Relaxed structures from a DFT study of interstitial W at the ⟨100⟩ edge dislocation in W (Im-3m)

They can include metastable forms and reference structures, such as a clean host or a free molecule. Learned potentials proposed many of the starting structures, and made any amorphous part.

The defect in the dipole's cell (W589), relaxed in PBEsol with the first 382 atoms held:
589
Lattice="33.445 0 0 0.0809 31.2054 2.2307 0 0 8.9226" pbc="T T T"
W 2.45 0.112 2.232
W 5.795 0.27 2.232
W 12.425 0.322 2.232
W 9.115 0.389 2.233
W 30.802 2.045 2.232
W 0.664 2.185 2.232
W 3.999 2.333 2.232
W 14.274 2.309 2.232
W 7.396 2.539 2.232
W 10.779 2.627 2.232
W 22.636 4.068 2.231
W 25.859 4.076 2.231
W 19.402 4.161 2.232
W 29.096 4.163 2.231
W 16.137 4.323 2.232
W 32.348 4.284 2.231
W 2.171 4.414 2.232
W 12.809 4.541 2.233
W 5.481 4.56 2.232
W 8.957 4.834 2.232
W 21.084 6.326 2.231
W 24.266 6.288 2.231
W 27.449 6.329 2.231
W 17.896 6.437 2.232
W 30.641 6.422 2.231
W 0.392 6.541 2.232
W 14.69 6.59 2.232
W 3.595 6.667 2.232
W 11.393 6.681 2.233
W 6.807 6.814 2.232
W 22.718 8.534 2.231
W 25.854 8.534 2.232
W 19.59 8.608 2.232
W 28.993 8.598 2.231
W 16.487 8.743 2.232
W 32.126 8.707 2.232
W 1.792 8.837 2.232
W 13.454 8.913 2.232
W 4.85 8.987 2.232
W 7.802 9.185 2.233
W 10.563 9.183 2.232
W 21.205 10.814 2.231
W 24.3 10.77 2.231
W 27.401 10.803 2.231
W 18.135 10.932 2.232
W 30.495 10.9 2.231
W 0.12 11.032 2.232
W 15.109 11.109 2.232
W 3.159 11.185 2.232
W 12.132 11.34 2.232
W 6.156 11.366 2.233
W 9.147 11.52 2.232
W 22.769 13.034 2.231
W 25.846 13.027 2.231
W 19.71 13.134 2.232
W 28.918 13.105 2.231
W 31.969 13.237 2.232
W 16.683 13.304 2.232
W 1.557 13.392 2.232
W 13.679 13.516 2.232
W 4.576 13.559 2.232
W 7.603 13.698 2.233
W 10.657 13.694 2.232
W 30.408 15.446 2.232
W 33.437 15.603 2.232
W 15.21 15.702 2.232
W 3.022 15.76 2.233
W 6.063 15.893 2.233
W 9.124 15.944 2.233
W 12.184 15.875 2.233
W 31.872 17.814 2.232
W 1.46 17.969 2.232
W 4.512 18.101 2.233
W 13.72 18.072 2.232
W 7.584 18.179 2.233
W 10.661 18.172 2.233
W 33.31 20.174 2.232
W 2.935 20.306 2.233
W 6.028 20.403 2.233
W 9.13 20.437 2.233
W 12.224 20.392 2.233
W 1.303 22.499 2.233
W 4.436 22.608 2.233
W 7.576 22.673 2.232
W 10.712 22.672 2.233
W 2.789 24.784 2.233
W 5.981 24.877 2.233
W 9.164 24.918 2.233
W 1.082 26.922 2.233
W 4.334 27.044 2.233
W 7.571 27.131 2.233
W 10.794 27.138 2.233
W 2.628 29.161 2.232
W 5.926 29.295 2.233
W 12.462 29.318 2.232
W 9.198 29.371 2.233
W 0.782 0.036 4.463
W 4.119 0.189 4.463
W 14.101 0.205 4.463
W 7.46 0.346 4.463
W 10.766 0.388 4.463
W 32.454 2.115 4.462
W 15.971 2.182 4.463
W 2.324 2.257 4.463
W 5.684 2.424 4.463
W 12.457 2.529 4.462
W 9.075 2.605 4.463
W 21.022 4.102 4.462
W 24.245 4.059 4.462
W 27.475 4.113 4.462
W 17.77 4.238 4.462
W 30.719 4.221 4.462
W 0.532 4.348 4.462
W 14.488 4.428 4.463
W 3.808 4.481 4.462
W 7.179 4.674 4.463
W 10.594 4.912 4.462
W 22.674 6.297 4.462
W 25.855 6.3 4.462
W 19.489 6.374 4.462
W 29.042 6.37 4.462
W 16.29 6.512 4.463
W 32.237 6.48 4.462
W 1.988 6.603 4.462
W 5.187 6.731 4.463
W 13.061 6.655 4.463
W 8.479 6.904 4.462
W 24.284 8.525 4.462
W 21.151 8.563 4.462
W 27.423 8.559 4.462
W 30.56 8.65 4.462
W 18.032 8.67 4.462
W 0.24 8.77 4.463
W 14.951 8.826 4.463
W 3.329 8.908 4.463
W 11.968 9.009 4.462
W 6.335 9.067 4.464
W 9.197 9.36 4.463
W 22.75 10.782 4.462
W 25.85 10.777 4.462
W 28.95 10.845 4.462
W 19.666 10.865 4.462
W 16.614 11.014 4.463
W 32.033 10.962 4.462
W 1.644 11.107 4.463
W 13.614 11.212 4.463
W 4.661 11.273 4.463
W 7.637 11.475 4.463
W 10.658 11.481 4.463
W 24.307 13.019 4.462
W 21.236 13.073 4.462
W 27.384 13.057 4.462
W 18.192 13.211 4.462
W 30.446 13.166 4.462
W 0.043 13.313 4.463
W 15.179 13.408 4.463
W 3.068 13.475 4.463
W 6.085 13.639 4.463
W 12.176 13.619 4.463
W 9.13 13.722 4.463
W 31.923 15.524 4.463
W 1.507 15.683 4.463
W 4.54 15.831 4.463
W 13.7 15.797 4.463
W 7.59 15.933 4.464
W 10.656 15.926 4.463
W 33.387 17.894 4.463
W 2.984 18.04 4.463
W 12.194 18.133 4.463
W 6.046 18.15 4.464
W 9.123 18.187 4.464
W 1.396 20.244 4.463
W 4.48 20.361 4.463
W 7.579 20.429 4.463
W 10.68 20.424 4.464
W 2.869 22.557 4.463
W 6.007 22.647 4.463
W 9.146 22.681 4.463
W 1.193 24.726 4.463
W 4.387 24.836 4.464
W 7.574 24.906 4.463
W 10.756 24.91 4.463
W 2.711 26.986 4.463
W 5.955 27.093 4.463
W 9.185 27.148 4.463
W 12.408 27.104 4.463
W 0.975 29.091 4.463
W 4.28 29.231 4.463
W 7.566 29.345 4.463
W 10.829 29.363 4.463
W 32.647 31.17 4.463
W 2.45 0.112 6.693
W 5.795 0.27 6.694
W 12.425 0.322 6.694
W 9.115 0.389 6.694
W 30.802 2.045 6.693
W 0.664 2.185 6.693
W 3.999 2.333 6.693
W 14.274 2.309 6.694
W 7.396 2.539 6.694
W 10.779 2.627 6.694
W 22.636 4.068 6.693
W 25.859 4.076 6.693
W 19.402 4.161 6.693
W 29.096 4.163 6.693
W 16.137 4.323 6.693
W 32.348 4.284 6.693
W 2.171 4.414 6.693
W 12.809 4.541 6.694
W 5.481 4.56 6.694
W 8.957 4.834 6.694
W 21.084 6.326 6.693
W 24.266 6.288 6.693
W 27.449 6.329 6.693
W 17.896 6.437 6.693
W 30.641 6.422 6.693
W 0.392 6.541 6.693
W 14.69 6.59 6.693
W 3.595 6.667 6.693
W 11.393 6.681 6.694
W 6.807 6.814 6.693
W 22.718 8.534 6.693
W 25.854 8.534 6.693
W 19.59 8.608 6.693
W 28.993 8.598 6.693
W 16.487 8.743 6.693
W 32.126 8.707 6.693
W 1.792 8.837 6.693
W 13.454 8.913 6.693
W 4.85 8.987 6.694
W 7.802 9.185 6.694
W 10.563 9.183 6.694
W 21.205 10.814 6.693
W 24.3 10.77 6.692
W 27.401 10.803 6.693
W 18.135 10.932 6.693
W 30.495 10.9 6.693
W 0.12 11.032 6.693
W 15.109 11.109 6.693
W 3.159 11.185 6.693
W 12.132 11.34 6.693
W 6.156 11.366 6.694
W 9.147 11.52 6.694
W 22.769 13.034 6.693
W 25.846 13.027 6.693
W 19.71 13.134 6.693
W 28.918 13.105 6.693
W 31.969 13.237 6.693
W 16.683 13.304 6.693
W 1.557 13.392 6.693
W 13.679 13.516 6.694
W 4.576 13.559 6.694
W 7.603 13.698 6.694
W 10.657 13.694 6.694
W 30.408 15.446 6.693
W 33.437 15.603 6.694
W 15.21 15.702 6.693
W 3.022 15.76 6.694
W 6.063 15.893 6.694
W 9.124 15.944 6.694
W 12.184 15.875 6.694
W 31.872 17.814 6.693
W 1.46 17.969 6.694
W 4.512 18.101 6.694
W 13.72 18.072 6.694
W 7.584 18.179 6.694
W 10.661 18.172 6.694
W 33.31 20.174 6.694
W 2.935 20.306 6.694
W 6.028 20.403 6.694
W 9.13 20.437 6.694
W 12.224 20.392 6.694
W 1.303 22.499 6.694
W 4.436 22.608 6.694
W 7.576 22.673 6.694
W 10.712 22.672 6.694
W 2.789 24.784 6.694
W 5.981 24.877 6.694
W 9.164 24.918 6.694
W 1.082 26.922 6.694
W 4.334 27.044 6.694
W 7.571 27.131 6.694
W 10.794 27.138 6.694
W 2.628 29.161 6.694
W 5.926 29.295 6.694
W 12.462 29.318 6.694
W 9.198 29.371 6.694
W 0.782 0.036 8.924
W 4.119 0.189 8.924
W 14.101 0.205 8.925
W 7.46 0.346 8.925
W 10.766 0.388 8.925
W 32.454 2.115 8.924
W 15.971 2.182 8.924
W 2.324 2.257 8.924
W 5.684 2.424 8.925
W 12.457 2.529 8.924
W 9.075 2.605 8.925
W 21.022 4.102 8.924
W 24.245 4.059 8.924
W 27.475 4.113 8.924
W 17.77 4.238 8.924
W 30.719 4.221 8.924
W 0.532 4.348 8.924
W 14.488 4.428 8.925
W 3.808 4.481 8.924
W 7.179 4.674 8.924
W 10.594 4.912 8.924
W 22.674 6.297 8.924
W 25.855 6.3 8.924
W 19.489 6.374 8.924
W 29.042 6.37 8.923
W 16.29 6.512 8.924
W 32.237 6.48 8.924
W 1.988 6.603 8.924
W 5.187 6.731 8.925
W 13.061 6.655 8.925
W 8.479 6.904 8.924
W 24.284 8.525 8.924
W 21.151 8.563 8.924
W 27.423 8.559 8.924
W 30.56 8.65 8.924
W 18.032 8.67 8.924
W 0.24 8.77 8.924
W 14.951 8.826 8.924
W 3.329 8.908 8.924
W 11.968 9.009 8.924
W 6.335 9.067 8.925
W 9.196 9.36 8.925
W 22.75 10.782 8.924
W 25.85 10.777 8.924
W 28.95 10.845 8.924
W 19.666 10.865 8.924
W 16.614 11.014 8.925
W 32.033 10.962 8.924
W 1.644 11.107 8.925
W 13.614 11.212 8.924
W 4.661 11.273 8.925
W 7.637 11.475 8.925
W 10.658 11.481 8.925
W 24.307 13.019 8.924
W 21.236 13.073 8.924
W 27.384 13.057 8.924
W 18.192 13.211 8.924
W 30.446 13.166 8.924
W 0.043 13.313 8.925
W 15.179 13.408 8.924
W 3.068 13.475 8.924
W 6.085 13.639 8.925
W 12.176 13.619 8.925
W 9.13 13.722 8.925
W 31.923 15.524 8.924
W 1.507 15.683 8.924
W 4.54 15.831 8.924
W 13.7 15.797 8.924
W 7.59 15.933 8.924
W 10.656 15.926 8.924
W 33.387 17.894 8.923
W 2.984 18.04 8.924
W 12.194 18.133 8.924
W 6.046 18.15 8.924
W 9.123 18.187 8.924
W 1.396 20.244 8.924
W 4.48 20.361 8.924
W 7.579 20.429 8.924
W 10.68 20.424 8.924
W 2.869 22.557 8.924
W 6.007 22.647 8.924
W 9.146 22.681 8.924
W 1.193 24.726 8.924
W 4.387 24.836 8.924
W 7.574 24.906 8.924
W 10.756 24.91 8.924
W 2.711 26.986 8.924
W 5.955 27.093 8.924
W 9.185 27.148 8.924
W 12.408 27.104 8.924
W 0.975 29.091 8.924
W 4.28 29.231 8.924
W 7.566 29.345 8.924
W 10.829 29.363 8.924
W 32.647 31.17 8.924
W 24.427 26.296 2.132
W 15.807 0.073 2.232
W 24.232 1.831 2.231
W 20.969 1.896 2.231
W 27.5 1.907 2.231
W 17.654 2.075 2.232
W 21.247 15.332 2.232
W 24.305 15.264 2.232
W 27.366 15.312 2.232
W 18.22 15.499 2.232
W 22.774 17.521 2.23
W 25.824 17.511 2.232
W 28.853 17.641 2.233
W 19.751 17.687 2.234
W 16.745 17.894 2.231
W 24.285 19.703 2.228
W 27.284 19.83 2.236
W 21.294 19.864 2.231
W 30.282 20.008 2.233
W 18.308 20.082 2.233
W 15.285 20.268 2.232
W 22.859 22.041 2.223
W 25.67 22.012 2.248
W 28.625 22.2 2.24
W 19.941 22.276 2.239
W 31.66 22.362 2.234
W 16.916 22.454 2.232
W 13.827 22.595 2.232
W 29.886 24.53 2.239
W 18.688 24.609 2.238
W 33.053 24.665 2.234
W 15.511 24.767 2.231
W 12.338 24.88 2.232
W 28.009 26.65 2.24
W 31.278 26.797 2.232
W 17.264 26.889 2.229
W 14.017 27.047 2.23
W 26.014 28.635 2.227
W 19.116 28.925 2.238
W 29.448 28.881 2.235
W 32.771 29.026 2.233
W 15.756 29.145 2.232
W 24.311 30.805 2.229
W 20.994 30.905 2.244
W 27.626 30.925 2.234
W 30.981 31.1 2.234
W 17.59 31.157 2.234
W 26.738 24.378 2.292
W 20.55 26.692 2.267
W 22.642 28.594 2.251
W 21.91 24.493 2.377
W 22.603 1.844 4.463
W 25.862 1.855 4.463
W 19.314 1.98 4.459
W 29.146 1.974 4.462
W 22.774 15.283 4.462
W 25.837 15.274 4.462
W 19.731 15.409 4.462
W 28.889 15.372 4.462
W 16.715 15.6 4.462
W 24.299 17.492 4.462
W 21.255 17.587 4.462
W 27.343 17.564 4.462
W 30.363 17.725 4.462
W 18.249 17.792 4.462
W 15.235 17.99 4.462
W 22.774 19.737 4.462
W 25.792 19.736 4.462
W 28.778 19.923 4.462
W 19.809 19.985 4.462
W 31.794 20.092 4.462
W 16.803 20.18 4.462
W 13.757 20.337 4.463
W 24.229 21.871 4.462
W 27.124 22.122 4.463
W 21.423 22.179 4.462
W 30.129 22.287 4.463
W 18.437 22.365 4.462
W 33.201 22.433 4.463
W 15.374 22.529 4.463
W 12.269 22.641 4.463
W 24.973 24.319 4.462
W 20.256 24.548 4.461
W 28.297 24.468 4.462
W 31.469 24.602 4.463
W 17.086 24.691 4.462
W 13.92 24.832 4.463
W 22.834 26.294 4.465
W 26.255 26.53 4.462
W 29.651 26.732 4.463
W 18.879 26.8 4.462
W 32.909 26.861 4.463
W 15.633 26.973 4.463
W 24.347 28.573 4.462
W 20.945 28.693 4.462
W 27.748 28.774 4.463
W 17.428 29.04 4.462
W 31.115 28.956 4.463
W 14.102 29.241 4.463
W 22.661 30.826 4.462
W 25.965 30.848 4.462
W 19.315 31.018 4.462
W 29.304 31.016 4.462
W 21.911 24.493 6.543
W 26.738 24.378 6.634
W 15.809 0.072 6.694
W 24.234 1.832 6.693
W 20.966 1.897 6.693
W 27.5 1.907 6.693
W 17.648 2.081 6.693
W 21.248 15.333 6.692
W 24.305 15.264 6.692
W 27.366 15.312 6.692
W 18.22 15.499 6.693
W 22.774 17.521 6.694
W 25.825 17.511 6.693
W 28.853 17.64 6.692
W 19.751 17.687 6.691
W 16.745 17.894 6.693
W 24.285 19.703 6.696
W 27.283 19.83 6.689
W 21.293 19.863 6.694
W 30.282 20.008 6.692
W 18.308 20.082 6.691
W 15.285 20.267 6.693
W 22.859 22.039 6.701
W 25.669 22.013 6.677
W 28.625 22.2 6.684
W 19.941 22.275 6.686
W 31.66 22.362 6.692
W 16.916 22.454 6.692
W 13.827 22.595 6.694
W 29.886 24.53 6.687
W 18.689 24.608 6.687
W 33.053 24.665 6.692
W 15.511 24.767 6.693
W 12.338 24.88 6.694
W 28.009 26.65 6.685
W 20.549 26.693 6.657
W 31.278 26.797 6.694
W 17.265 26.889 6.696
W 14.017 27.047 6.695
W 22.642 28.593 6.674
W 26.014 28.636 6.697
W 19.115 28.926 6.686
W 29.448 28.882 6.691
W 32.771 29.026 6.693
W 15.756 29.145 6.694
W 24.311 30.805 6.695
W 20.994 30.905 6.68
W 27.626 30.926 6.69
W 30.981 31.1 6.692
W 17.59 31.158 6.69
W 24.432 26.296 6.793
W 22.603 1.844 8.923
W 25.862 1.855 8.923
W 19.313 1.98 8.926
W 29.147 1.974 8.924
W 22.774 15.282 8.923
W 25.838 15.273 8.923
W 19.731 15.407 8.923
W 28.889 15.371 8.924
W 16.715 15.598 8.923
W 24.298 17.491 8.924
W 21.254 17.588 8.923
W 27.345 17.562 8.923
W 30.364 17.724 8.924
W 18.246 17.79 8.924
W 15.235 17.989 8.924
W 22.779 19.742 8.924
W 25.8 19.728 8.923
W 28.786 19.916 8.924
W 19.798 19.97 8.924
W 31.795 20.093 8.924
W 16.801 20.183 8.924
W 13.756 20.337 8.924
W 24.286 21.87 8.924
W 21.392 22.112 8.923
W 27.178 22.075 8.923
W 30.148 22.282 8.924
W 18.433 22.365 8.923
W 33.207 22.432 8.924
W 15.373 22.531 8.924
W 12.27 22.641 8.925
W 23.036 24.225 8.921
W 25.49 24.185 8.926
W 28.38 24.445 8.924
W 20.229 24.514 8.923
W 31.483 24.6 8.924
W 17.093 24.694 8.924
W 13.923 24.832 8.924
W 22.198 26.631 8.922
W 26.4 26.564 8.924
W 29.659 26.727 8.924
W 18.914 26.792 8.924
W 32.91 26.862 8.924
W 15.64 26.973 8.924
W 24.312 28.57 8.924
W 20.805 28.814 8.923
W 27.773 28.796 8.924
W 17.43 29.04 8.924
W 31.118 28.959 8.924
W 14.102 29.241 8.924
W 22.65 30.83 8.923
W 25.965 30.846 8.924
W 19.281 31.046 8.923
W 29.313 31.023 8.924

The defect in the perfect supercell (W253), relaxed in PBEsol with the first 44 atoms held:
253
Lattice="22.0824 0 0 11.0412 20.0759 0 0 0 8.9226" pbc="T T T"
W 9.464 4.461 0
W 7.887 6.692 0
W 11.041 6.692 0
W 6.309 8.923 0
W 9.464 8.923 0
W 12.619 8.923 0
W 17.35 11.153 0
W 20.505 11.153 0
W 23.66 11.153 0
W 22.082 13.384 0
W 20.505 15.615 0
W 11.041 4.461 2.231
W 9.464 6.692 2.231
W 12.619 6.692 2.231
W 7.887 8.923 2.231
W 11.041 8.923 2.231
W 14.196 8.923 2.231
W 18.928 11.153 2.231
W 22.082 11.153 2.231
W 25.237 11.153 2.231
W 20.505 13.384 2.231
W 22.082 15.615 2.231
W 9.464 4.461 4.461
W 7.887 6.692 4.461
W 11.041 6.692 4.461
W 6.309 8.923 4.461
W 9.464 8.923 4.461
W 12.619 8.923 4.461
W 17.35 11.153 4.461
W 20.505 11.153 4.461
W 23.66 11.153 4.461
W 22.082 13.384 4.461
W 20.505 15.615 4.461
W 11.041 4.461 6.692
W 9.464 6.692 6.692
W 12.619 6.692 6.692
W 7.887 8.923 6.692
W 11.041 8.923 6.692
W 14.196 8.923 6.692
W 18.928 11.153 6.692
W 22.082 11.153 6.692
W 25.237 11.153 6.692
W 20.505 13.384 6.692
W 22.082 15.615 6.692
W 9.472 -0.001 0.009
W 4.762 2.25 0.035
W 7.901 2.236 0.019
W 20.489 2.292 0.021
W 3.164 4.49 0.007
W 6.319 4.474 0.014
W 22.08 4.49 0.003
W 4.737 6.703 0.008
W 23.66 6.704 0.004
W 22.081 8.929 0
W 25.237 8.927 0.003
W 14.197 11.149 0.001
W 12.619 13.371 0.002
W 15.778 13.373 0.007
W 18.931 13.378 0.004
W 14.204 15.585 0.006
W 17.361 15.601 0.013
W 15.802 17.825 0.035
W 18.941 17.838 0.019
W 31.526 17.784 0.011
W 3.221 -0.001 0.074
W 6.347 0 0.051
W 0.639 -0.002 0.949
W 17.25 -0.002 2.106
W 11.038 0 2.228
W 14.165 0 2.2
W 20.407 -0.001 2.164
W 9.471 2.233 2.236
W 12.609 2.235 2.22
W 15.741 2.249 2.195
W 18.886 2.261 2.189
W 4.745 4.486 2.241
W 7.893 4.468 2.238
W 14.185 4.473 2.219
W 17.335 4.481 2.21
W 20.497 4.485 2.229
W 23.666 4.485 2.246
W 6.314 6.7 2.236
W 15.769 6.702 2.223
W 18.923 6.705 2.224
W 22.082 6.703 2.23
W 25.24 6.705 2.237
W 17.349 8.928 2.227
W 20.503 8.928 2.23
W 23.659 8.928 2.233
W 26.814 8.926 2.233
W 6.308 11.147 2.226
W 9.463 11.147 2.227
W 12.618 11.148 2.231
W 15.774 11.15 2.232
W 7.88 13.369 2.221
W 11.042 13.374 2.229
W 14.2 13.371 2.236
W 17.355 13.376 2.236
W 23.655 13.38 2.227
W 26.807 13.373 2.221
W 9.457 15.589 2.225
W 12.626 15.592 2.239
W 15.784 15.592 2.241
W 18.934 15.607 2.238
W 25.224 15.602 2.218
W 28.374 15.593 2.208
W 20.512 17.842 2.236
W 23.649 17.84 2.219
W 26.78 17.825 2.193
W 29.924 17.812 2.186
W 4.798 -0.001 2.294
W 7.908 -0.001 2.256
W 6.336 2.244 2.258
W 3.215 2.295 2.26
W 22.094 2.272 2.265
W 11.048 17.803 2.258
W 14.25 17.785 2.255
W 17.376 17.832 2.258
W 1.999 0.007 2.809
W 29.747 20.073 4.17
W 12.605 0 4.448
W 15.719 -0.001 4.413
W 14.176 2.239 4.439
W 17.295 2.269 4.417
W 20.471 2.258 4.421
W 15.758 4.48 4.447
W 18.913 4.482 4.443
W 26.796 15.593 4.446
W 29.953 15.591 4.438
W 25.215 17.835 4.438
W 28.333 17.804 4.414
W 31.508 17.813 4.414
W -0.001 -0.001 4.461
W 6.358 0 4.505
W 9.474 -0.001 4.471
W 7.904 2.238 4.48
W 11.04 2.233 4.459
W 1.612 2.261 4.505
W 4.785 2.269 4.505
W 3.166 4.484 4.481
W 6.322 4.479 4.472
W 12.612 4.467 4.455
W 22.079 4.48 4.461
W 4.735 6.703 4.469
W 14.191 6.699 4.456
W 17.345 6.704 4.453
W 20.501 6.702 4.458
W 23.66 6.703 4.465
W 15.771 8.927 4.459
W 18.926 8.928 4.457
W 22.081 8.929 4.462
W 25.237 8.927 4.464
W 7.885 11.147 4.457
W 11.041 11.147 4.459
W 14.196 11.149 4.464
W 26.812 11.149 4.459
W 9.46 13.372 4.455
W 12.62 13.374 4.463
W 15.776 13.373 4.468
W 18.932 13.379 4.465
W 25.231 13.376 4.455
W 28.385 13.37 4.45
W 11.041 15.596 4.459
W 14.207 15.594 4.477
W 17.362 15.597 4.472
W 23.652 15.608 4.454
W 12.649 17.818 4.498
W 15.824 17.807 4.502
W 18.944 17.838 4.48
W 22.081 17.842 4.46
W 3.368 0.001 4.744
W 31.114 20.068 6.103
W 17.279 -0.001 6.625
W 7.913 -0.001 6.718
W 11.041 0 6.691
W 14.171 0 6.662
W 6.339 2.248 6.725
W 9.471 2.234 6.699
W 12.609 2.235 6.682
W 15.744 2.244 6.661
W 3.194 2.262 6.733
W 18.87 2.292 6.666
W 22.071 2.273 6.661
W 4.745 4.481 6.711
W 7.896 4.471 6.699
W 14.187 4.47 6.681
W 17.336 4.485 6.679
W 20.494 4.484 6.681
W 23.663 4.486 6.695
W 6.313 6.7 6.697
W 15.768 6.701 6.684
W 18.922 6.706 6.685
W 22.079 6.702 6.692
W 25.24 6.705 6.699
W 17.348 8.928 6.689
W 20.504 8.929 6.691
W 23.659 8.928 6.694
W 26.815 8.926 6.694
W 6.308 11.148 6.687
W 9.463 11.147 6.689
W 12.619 11.148 6.691
W 15.774 11.15 6.694
W 7.88 13.369 6.683
W 11.038 13.372 6.69
W 14.198 13.372 6.697
W 17.354 13.375 6.697
W 23.654 13.379 6.689
W 26.806 13.373 6.682
W 9.454 15.59 6.673
W 12.623 15.59 6.691
W 15.786 15.595 6.71
W 18.936 15.604 6.7
W 25.226 15.604 6.679
W 28.375 15.588 6.678
W 11.025 17.802 6.654
W 14.234 17.814 6.731
W 17.379 17.828 6.724
W 20.511 17.841 6.699
W 23.65 17.841 6.682
W 26.783 17.83 6.66
W 29.904 17.779 6.66
W 1.671 0 6.756
W 4.826 0 6.81
W 21.433 0.001 7.963
W 18.856 0 8.845
W 12.607 0 8.909
W 15.73 -0.001 8.867
W 11.04 2.233 8.921
W 14.178 2.239 8.9
W 1.594 2.291 8.909
W 17.317 2.251 8.885
W 12.612 4.468 8.917
W 15.759 4.476 8.907
W 18.916 4.49 8.914
W 14.192 6.699 8.918
W 17.343 6.704 8.913
W 20.502 6.705 8.919
W 15.771 8.926 8.92
W 18.925 8.928 8.921
W 7.885 11.147 8.918
W 11.041 11.147 8.921
W 26.812 11.149 8.92
W 9.461 13.371 8.917
W 25.23 13.377 8.916
W 28.383 13.37 8.911
W 11.04 15.585 8.918
W 23.652 15.608 8.916
W 26.799 15.598 8.904
W 29.956 15.584 8.912
W 12.631 17.783 8.9
W 22.081 17.843 8.921
W 25.218 17.836 8.899
W 28.357 17.824 8.883
